Calculated properties

| Formula | Space group | Case | Method | Result |
|---|---|---|---|---|
| Li2MgH4 | I4/mmm | - | r2SCAN+D4 | heat of formation -0.3 eV/atom |
| Rb₂MnI₅Br | I4mm | - | r²SCAN | net magnetic moment μ 0.3 μ_B/atom |
| Mg2STe | R-3m | - | GW (G₀W₀@r2SCAN) | calculated minimum direct energy gap 2.401 eV |
| Cs2CoS2F | P-3m1 | +0.75% uniaxial strain along [0001] | PBEsol+DMFT | maximum PM-phase persistent d-shell moment 0.043 Bohr magnetons; highest instantaneous on-site magnetic moment of the d electrons 1.317 Bohr magnetons |